Calculated properties

| Crystal | Symmetry | Case | Functional | Remark | Result |
|---|---|---|---|---|---|
| beta-Si3N4 | - | C(N), on the 2c site with 3 Si neighbours at a mean 1.73 Å | r2SCAN with HSE06 band edges | this method missed its lab check on levels | ZPL of the conduction-band-to-defect transition (initial charge state 0) 3.12 eV; relaxation energy for electron capture in charge state 0 0.81 eV; average phonon energy for electron capture in charge state 0 92 meV; lower limit on the Huang–Rhys factor for electron capture by a center of charge 0 8.8; classical electron capture barrier for charge state 0 1.65 eV; 300 K emission peak width (FWHM) for capture of a CBM electron by the 0 charge state 0.66 eV |
| zincblende Ge0.5Si0.5 | F-43m | Co(Ge) | HSE06 | this method missed its lab check on levels | zero-phonon transition energy for hole capture by the q = -1 defect 0.58 eV; Franck–Condon relaxation energy on hole trapping by the -1 charge state 0.15 eV; avg. phonon energy (h⁺ capture at q = -1) 33 meV; Huang–Rhys factor S (lower bound, hole capture, q = -1) 4.7; classical activation barrier to radiationless hole capture at a centre of charge -1 0.29 eV; emission peak energy for radiative hole capture in charge state -1 0.43 eV |
| 2H-WS2 | - | H(i) | DD-RSH-CAM | a charge may not be stable; not checked against measurements | zero-phonon transition energy for hole capture by the q = 0 defect 1.02 eV; Franck–Condon relaxation energy on hole trapping by the 0 charge state 0.68 eV; avg. phonon energy (h⁺ capture at q = 0) 51 meV; Huang–Rhys factor S (lower bound, hole capture, q = 0) 13.3; classical activation barrier to radiationless hole capture at a centre of charge 0 0.04 eV |
| 4H-SiC | - | Zn(C), on the 2b site with 4 Si neighbours at a mean 1.88 Å | HSE06 | - | zero-phonon transition energy for hole capture by the q = 0 defect 1.62 eV; Franck–Condon relaxation energy on hole trapping by the 0 charge state 0.32 eV; avg. phonon energy (h⁺ capture at q = 0) 82 meV; Huang–Rhys factor S (lower bound, hole capture, q = 0) 3.9; classical activation barrier to radiationless hole capture at a centre of charge 0 1.32 eV; emission peak energy for radiative hole capture in charge state 0 1.30 eV |
| orthorhombic Si2ON2 | Cmc2_1 | Mg(Si) | DD-RSH-CAM | - | ZPL of the conduction-band-to-defect transition (initial charge state -1) 5.12 eV; relaxation energy for electron capture in charge state -1 1.26 eV; average phonon energy for electron capture in charge state -1 99 meV; lower limit on the Huang–Rhys factor for electron capture by a center of charge -1 12.8; classical electron capture barrier for charge state -1 2.93 eV; PL peak position for radiative electron capture by the -1 charge state 3.85 eV |
| bixbyite Sc2O3 | - | H(O) | r2SCAN with HSE06 band edges | this method missed its lab check on levels | zero-phonon transition energy for hole capture by the q = 0 defect 4.91 eV; Franck–Condon relaxation energy on hole trapping by the 0 charge state 0.74 eV; avg. phonon energy (h⁺ capture at q = 0) 66 meV; Huang–Rhys factor S (lower bound, hole capture, q = 0) 11.3; classical activation barrier to radiationless hole capture at a centre of charge 0 5.83 eV; free-to-bound emission linewidth at 300 K (hole capture in charge state 0) 0.56 eV |
| zincblende GaAs | F-43m | Co(i) | DD-RSH-CAM | a lower state may be missing; a charge may not be stable; this method missed its lab check on levels | ZPL of the conduction-band-to-defect transition (initial charge state +2) 1.29 eV; relaxation energy for electron capture in charge state +2 0.41 eV; PL peak position for radiative electron capture by the +2 charge state 0.88 eV; 300 K emission peak width (FWHM) for capture of a CBM electron by the +2 charge state 0.34 eV |
| cubic Dy2O3 | Ia-3 | B(O) | HSE06 | - | zero-phonon transition energy for hole capture by the q = +3 defect 2.74 eV; Franck–Condon relaxation energy on hole trapping by the +3 charge state 2.70 eV |
| 3R-MoS2 | R3m | Hf on Mo's site | r2SCAN+rVV10 with HSE06 band edges | - | zero-phonon transition energy for hole capture by the q = -2 defect 0.73 eV; Franck–Condon relaxation energy on hole trapping by the -2 charge state 0.02 eV; free-to-bound emission linewidth at 300 K (hole capture in charge state -2) 0.07 eV |
| alpha-quartz SiO2 | - | Se(O) | DD-RSH-CAM | - | ZPL of the conduction-band-to-defect transition (initial charge state +1) 6.89 eV; relaxation energy for electron capture in charge state +1 1.06 eV; average phonon energy for electron capture in charge state +1 91 meV; lower limit on the Huang–Rhys factor for electron capture by a center of charge +1 11.7; classical electron capture barrier for charge state +1 8.00 eV; PL peak position for radiative electron capture by the +1 charge state 5.83 eV |
| zinc-blende BP | F-43m | Mo on B's site | HSE06 | - | ZPL of the conduction-band-to-defect transition (initial charge state +1) 1.21 eV; relaxation energy for electron capture in charge state +1 0.12 eV; average phonon energy for electron capture in charge state +1 67 meV; lower limit on the Huang–Rhys factor for electron capture by a center of charge +1 1.8; classical electron capture barrier for charge state +1 2.49 eV; PL peak position for radiative electron capture by the +1 charge state 1.09 eV |
| sphalerite ZnTe | - | Co(Zn) | HSE06 | this method missed its lab check on levels | zero-phonon transition energy for hole capture by the q = -1 defect 1.57 eV; Franck–Condon relaxation energy on hole trapping by the -1 charge state 0.20 eV; avg. phonon energy (h⁺ capture at q = -1) 18 meV; Huang–Rhys factor S (lower bound, hole capture, q = -1) 11.4; classical activation barrier to radiationless hole capture at a centre of charge -1 2.35 eV; emission peak energy for radiative hole capture in charge state -1 1.37 eV |
| alpha-Al2O3 | R-3c | Cr(i) | DD-RSH-CAM | a lower state may be missing; the guest may have taken a host atom's site; this method missed its lab check on levels | zero-phonon transition energy for hole capture by the q = +2 defect 5.54 eV; Franck–Condon relaxation energy on hole trapping by the +2 charge state 2.10 eV; emission peak energy for radiative hole capture in charge state +2 3.44 eV; free-to-bound emission linewidth at 300 K (hole capture in charge state +2) 0.98 eV |
| wurtzite ZnO | P6_3mc | Mo(Zn) | HSE06 | - | ZPL of the conduction-band-to-defect transition (initial charge state +3) 1.30 eV; relaxation energy for electron capture in charge state +3 0.83 eV; average phonon energy for electron capture in charge state +3 80 meV; classical electron capture barrier for charge state +3 0.06 eV |
| gamma-InSe | R3m | Zn(i) | DD-RSH-CAM | a lower state may be missing; a charge may not be stable; this method missed its lab check on levels | zero-phonon transition energy for hole capture by the q = +1 defect 1.04 eV; Franck–Condon relaxation energy on hole trapping by the +1 charge state 0.43 eV; emission peak energy for radiative hole capture in charge state +1 0.61 eV; free-to-bound emission linewidth at 300 K (hole capture in charge state +1) 0.35 eV |
| trigonal Te | P3121 | interstitial N | HSE06 | an unsure finite-size correction; a lower state may be missing; this method missed its lab check on levels | ZPL of the conduction-band-to-defect transition (initial charge state 0) 0.45 eV |
| rutile SnO2 | P4_2/mnm | Ge(Sn) | r2SCAN with HSE06 band edges + a polaron self-interaction correction | - | ZPL of the conduction-band-to-defect transition (initial charge state +1) 2.50 eV; relaxation energy for electron capture in charge state +1 0.91 eV; average phonon energy for electron capture in charge state +1 55 meV; lower limit on the Huang–Rhys factor for electron capture by a center of charge +1 16.6; classical electron capture barrier for charge state +1 0.70 eV; 300 K emission peak width (FWHM) for capture of a CBM electron by the +1 charge state 0.59 eV |
| cubic C | Fd-3m | F(C) | r2SCAN with HSE06 band edges | - | zero-phonon transition energy for hole capture by the q = -1 defect 3.63 eV; Franck–Condon relaxation energy on hole trapping by the -1 charge state 0.03 eV; free-to-bound emission linewidth at 300 K (hole capture in charge state -1) 0.09 eV |
| h-BN | - | Si(B) | r2SCAN+rVV10 with HSE06 band edges | a charge may not be stable; this method missed its lab check on levels | zero-phonon transition energy for hole capture by the q = 0 defect 3.56 eV; Franck–Condon relaxation energy on hole trapping by the 0 charge state 1.81 eV; avg. phonon energy (h⁺ capture at q = 0) 58 meV; Huang–Rhys factor S (lower bound, hole capture, q = 0) 31.1; classical activation barrier to radiationless hole capture at a centre of charge 0 0.42 eV; free-to-bound emission linewidth at 300 K (hole capture in charge state 0) 0.85 eV |
| wurtzite CdSe | P6_3mc | Ag(Cd) | HSE06 | - | ZPL of the conduction-band-to-defect transition (initial charge state 0) 1.20 eV; relaxation energy for electron capture in charge state 0 0.16 eV; PL peak position for radiative electron capture by the 0 charge state 1.04 eV; 300 K emission peak width (FWHM) for capture of a CBM electron by the 0 charge state 0.21 eV |
| normal spinel Al2MgO4 | - | Mo(Al) | DD-RSH-CAM | - | ZPL of the conduction-band-to-defect transition (initial charge state +1) 4.84 eV; relaxation energy for electron capture in charge state +1 1.20 eV; average phonon energy for electron capture in charge state +1 92 meV; lower limit on the Huang–Rhys factor for electron capture by a center of charge +1 13.0; classical electron capture barrier for charge state +1 2.77 eV; PL peak position for radiative electron capture by the +1 charge state 3.64 eV |
| wurtzite AlN | P6_3mc | Ru(Al) | HSE06 | - | ZPL of the conduction-band-to-defect transition (initial charge state +1) 2.83 eV; relaxation energy for electron capture in charge state +1 0.77 eV; average phonon energy for electron capture in charge state +1 91 meV; lower limit on the Huang–Rhys factor for electron capture by a center of charge +1 8.5; classical electron capture barrier for charge state +1 1.38 eV; PL peak position for radiative electron capture by the +1 charge state 2.06 eV |
| rutile GeO2 | P42/mnm | Mo on Ge's site | HSE06 | - | zero-phonon transition energy for hole capture by the q = 0 defect 2.45 eV; Franck–Condon relaxation energy on hole trapping by the 0 charge state 0.82 eV; avg. phonon energy (h⁺ capture at q = 0) 94 meV; Huang–Rhys factor S (lower bound, hole capture, q = 0) 8.7; classical activation barrier to radiationless hole capture at a centre of charge 0 0.81 eV; emission peak energy for radiative hole capture in charge state 0 1.63 eV |
| 2H-WSe2 | P63/mmc | As on W's site | DD-RSH-CAM | this method missed its lab check on levels | ZPL of the conduction-band-to-defect transition (initial charge state 0) 0.94 eV; relaxation energy for electron capture in charge state 0 0.03 eV; PL peak position for radiative electron capture by the 0 charge state 0.91 eV; 300 K emission peak width (FWHM) for capture of a CBM electron by the 0 charge state 0.09 eV |
| B-Ta2O5 | C2/c | interstitial Ag | r2SCAN with HSE06 band edges | a lower state may be missing | ZPL of the conduction-band-to-defect transition (initial charge state +2) 3.34 eV; relaxation energy for electron capture in charge state +2 1.23 eV; average phonon energy for electron capture in charge state +2 53 meV; classical electron capture barrier for charge state +2 0.90 eV; 300 K emission peak width (FWHM) for capture of a CBM electron by the +2 charge state 0.69 eV |
| YAl3N4 | Cm | Sb on Al's site, an ordered alloy, on the 2a site with 4 N neighbours at a mean 1.96 Å | r2SCAN with HSE06 band edges | a charge may not be stable | zero-phonon transition energy for hole capture by the q = +1 defect 1.88 eV; Franck–Condon relaxation energy on hole trapping by the +1 charge state 1.19 eV; avg. phonon energy (h⁺ capture at q = +1) 47 meV; Huang–Rhys factor S (lower bound, hole capture, q = +1) 25.3; classical activation barrier to radiationless hole capture at a centre of charge +1 0.10 eV; free-to-bound emission linewidth at 300 K (hole capture in charge state +1) 0.65 eV |
| monoclinic ordered Ga0.125Al0.875N | Cm | Cr(Al), an ordered alloy, on the 4b site with 4 N neighbours at a mean 1.89 Å | r2SCAN with HSE06 band edges | this method missed its lab check on levels | zero-phonon transition energy for hole capture by the q = 0 defect 2.80 eV; Franck–Condon relaxation energy on hole trapping by the 0 charge state 0.75 eV; avg. phonon energy (h⁺ capture at q = 0) 82 meV; Huang–Rhys factor S (lower bound, hole capture, q = 0) 9.3; classical activation barrier to radiationless hole capture at a centre of charge 0 1.38 eV; free-to-bound emission linewidth at 300 K (hole capture in charge state 0) 0.61 eV |
| monoclinic ordered Sc0.125Al0.875N | Cm | Cr(Al), an ordered alloy, on the 2a site with 4 N neighbours at a mean 1.91 Å | DD-RSH-CAM | this method missed its lab check on levels | ZPL of the conduction-band-to-defect transition (initial charge state +1) 3.66 eV; relaxation energy for electron capture in charge state +1 1.02 eV; average phonon energy for electron capture in charge state +1 93 meV; lower limit on the Huang–Rhys factor for electron capture by a center of charge +1 11.1; classical electron capture barrier for charge state +1 1.70 eV; PL peak position for radiative electron capture by the +1 charge state 2.64 eV |
| orthorhombic ordered Hf0.5Zr0.5O2 | Cmmm | Zn(i) | DD-RSH-CAM | a lower state may be missing; a less sure level; a charge may not be stable; this method missed its lab check on levels | zero-phonon transition energy for hole capture by the q = +1 defect 5.81 eV; Franck–Condon relaxation energy on hole trapping by the +1 charge state 1.13 eV; avg. phonon energy (h⁺ capture at q = +1) 76 meV; Huang–Rhys factor S (lower bound, hole capture, q = +1) 14.7; classical activation barrier to radiationless hole capture at a centre of charge +1 4.88 eV; emission peak energy for radiative hole capture in charge state +1 4.69 eV |
| monoclinic ordered In0.125Al0.875N | Cm | Cd(In), an ordered alloy | DD-RSH-CAM | a lower state may be missing; this method missed its lab check on levels | ZPL of the conduction-band-to-defect transition (initial charge state 0) 3.67 eV; relaxation energy for electron capture in charge state 0 0.63 eV; average phonon energy for electron capture in charge state 0 73 meV; lower limit on the Huang–Rhys factor for electron capture by a center of charge 0 8.7; classical electron capture barrier for charge state 0 3.64 eV; PL peak position for radiative electron capture by the 0 charge state 3.04 eV |
| orthorhombic GeAsSe | Pnna | N(Se) | DD-RSH-CAM | this method missed its lab check on levels | ZPL of the conduction-band-to-defect transition (initial charge state 0) 1.48 eV; relaxation energy for electron capture in charge state 0 0.42 eV; average phonon energy for electron capture in charge state 0 36 meV; lower limit on the Huang–Rhys factor for electron capture by a center of charge 0 11.4; classical electron capture barrier for charge state 0 0.67 eV; PL peak position for radiative electron capture by the 0 charge state 1.06 eV |
| hexagonal La2O3 | P-3m1 | W(La) | HSE06 | - | zero-phonon transition energy for hole capture by the q = +2 defect 3.31 eV; Franck–Condon relaxation energy on hole trapping by the +2 charge state 1.18 eV; avg. phonon energy (h⁺ capture at q = +2) 67 meV; Huang–Rhys factor S (lower bound, hole capture, q = +2) 17.8; classical activation barrier to radiationless hole capture at a centre of charge +2 0.96 eV; emission peak energy for radiative hole capture in charge state +2 2.13 eV |